Computed values

## diamond-cubic germanium (Fd-3m), In_Ge-S_Ge complex, ground-state structure at each charge state q
HSE06 results
remark: a charge isn't stable at this strain
ΔE_form at ε_vol = +1.5% (hydrostatic), q = -1, EF at VBM: -86 meV
E_f(ε) − E_f(0) for charge state q = -1 with EF at the VBM, biaxial strain ε = +2% in the (001) plane, most favorable orientation: -397 meV
ΔE_form (-1% strain, uniaxial stress ∥ [110], q = -1, EF at VBM, most stable orientation): -76 meV
ΔE_form (+1% strain, uniaxial stress ∥ [110], q = -1, EF at VBM, most stable orientation): -143 meV

## diamond cubic silicon, Ag_Si-H_i complex, ground-state structure at each charge state q
HSE06 results
remark: it may have changed its form
ΔE_form at ε_vol = +1.5% (hydrostatic), q = -1, EF at VBM: -110 meV
E_f(ε) − E_f(0) for charge state q = -1 with EF at the VBM, biaxial strain ε = +2% in the (001) plane, most favorable orientation: -470 meV

## wurtzite gallium(III) nitride (P63mc), In_Ga-v_N complex, ground-state structure at each charge state q
HSE06 results
remark: not checked against measurements
ΔE_form at ε_vol = +1.5% (hydrostatic), q = +2, EF at VBM: -199 meV
strain-induced shift in formation energy under +2% in-plane biaxial strain on (001), q = +2, EF = E_VBM: -262 meV
ΔE_form (+1% strain, uniaxial stress ∥ [100], q = +2, EF at VBM, most stable orientation): -43 meV

## zinc-blende GaAs (F-43m), Os on Ga's site, in its lowest form at each charge
HSE06 results
remark: the spin is unsure; a charge isn't stable at this strain
ΔE_form at ε_vol = +1.5% (hydrostatic), q = -1, EF at VBM: 9 meV
E_f(ε) − E_f(0) for charge state q = -1 with EF at the VBM, biaxial strain ε = +2% in the (001) plane, most favorable orientation: -246 meV